Computed values

formula; system; method; maximum drift velocity of electrons [10⁷ cm/s]; drift velocity of electrons at 100 kV/cm [10⁷ cm/s]; mean velocity of electrons over their first 50 nm at 100 kV/cm [10⁷ cm/s]
gahnite (zinc aluminate); bands: hse06, direction: fastest, kelvin: 300, field: 100, length: 50; ensemble Monte Carlo (on r2SCAN's valleys corrected by HSE06); 2.49; 1.22; 1.15